Computed values

a-SiO₂ (4.1 OH/nm²), reaction O-H* + Hf(NMe2)4 → O-Hf(NMe2)3* + HNMe2 (Hf(NMe2)4 = tetrakis(dimethylamido)hafnium) at a full inhibitor layer of butyltrihydroxysilane (bound by Si(nBu)(OH)3 + H* → SiC4H11O2* + H2O; 2.8 per nm²), 1.45 nm² surface unit cell, gas-phase pressure of 10 Pa by transition-state theory on optB88-vdW//r2SCAN+rVV10 (remark: not checked against measurements; an unconfirmed saddle; one patch of a glass that a learned potential made; the separated products may be too high; the slab has a lower form; with estimated vibrations) → log10 of the net rate per site in s⁻¹, ignoring competing reactions (150 °C) 1.0, log10 of the net rate per site in s⁻¹, ignoring competing reactions (250 °C) 0.1, log10 of the net rate per site in s⁻¹, ignoring competing reactions (350 °C) -0.8